Computed values

| formula | space group | functional | interband imaginary permittivity ε″ at 0.5 eV | interband imaginary permittivity ε″ at 0.75 eV | interband imaginary permittivity ε″ at 1 eV | interband imaginary permittivity ε″ at 1.25 eV | interband imaginary permittivity ε″ at 1.5 eV | interband imaginary permittivity ε″ at 2 eV |
|---|---|---|---|---|---|---|---|---|
| CuNiY2 | #11 | r²SCAN | 52 | 52 | 34 | 28 | 21 | 17 |
| Al2CrTa3C2 | #156 | r²SCAN | 50 | 37 | 31 | 22 | 22 | 19 |